Task: estimate the r2SCAN+rVV10 result for monoclinic InNi2Ba2 (C2/m).
Answer: ΔH_f -0.2 eV per atom

Task: estimate the r2SCAN+rVV10 result for YMgSb2 (P4/nmm).
Answer: ΔH_f -0.8 eV per atom

Task: estimate the DFT-r2SCAN result for tetragonal BiSm2HO (I-4m2).
Answer: ΔH_f -1.9 eV per atom

Q: What does rev-vdW-DF2 give for orthorhombic cadmium monoantimonide (Pbca)?
A: The ΔH_f is 0.0 eV per atom.
Experiment gives it a formation enthalpy of -14.4 kJ/mol (298 K).

Task: estimate the DFT-r2SCAN result for orthorhombic Pu2MnLiO8 (Cmmm).
Answer: ΔH_f -2.5 eV per atom

Q: What does r2SCAN+rVV10 give for rhombohedral PtBa2Li (R3m)?
A: The ΔH_f is -0.5 eV per atom.

Task: estimate the DFT-r2SCAN result for orthorhombic SnRu3Ta2 (Pmmm).
Answer: ΔH_f -0.3 eV per atom

Task: estimate the DFT-r2SCAN result for orthorhombic NpZnLi2F8 (Cmmm).
Answer: ΔH_f -3.3 eV per atom

Task: estimate the LAK result for cubic Sn7Ru3 (Im-3m).
Answer: ΔH_f 0.0 eV per atom

Task: estimate the DFT-r2SCAN result for Sm2O3 (P-3m1).
Answer: ΔH_f -3.7 eV per atom
In the lab, Sm2O3 (monoclinic, C2/m) shows a formation enthalpy of -1823 kJ/mol, or -3.779 eV/atom (298 K).

Task: estimate the MS2 result for cubic indium(III) phosphide (F-43m).
Answer: ΔH_f -0.2 eV per atom
In experiments on it, the formation enthalpy is -88.7 kJ/mol, or -0.46 eV/atom (298 K).

Task: estimate the r2SCAN+U+rVV10 result for Fe2OsCl8 (P-1).
Answer: ΔH_f -0.9 eV per atom